Calculated properties

Compound, Case, Method, Remark, "Initial-state part of the C 1s shift (relative to C bonded to H, 2 C and Ru in gaseous Ru(EtCp)2, a mean over 8 such atoms, after adding the adsorbate-free surface's work function) [eV]"
Ru(0001) with 1 ML of H in fcc sites, "C atom (in a molecule with no bond to the surface; bonded to H, 2 C and Ru; one of 8 alike) of intact adsorbed Ru(EtCp)2, coverage 0.99 per nm²", r2SCAN ΔSCF on r2SCAN+rVV10 geometries, not checked against measurements, 0.42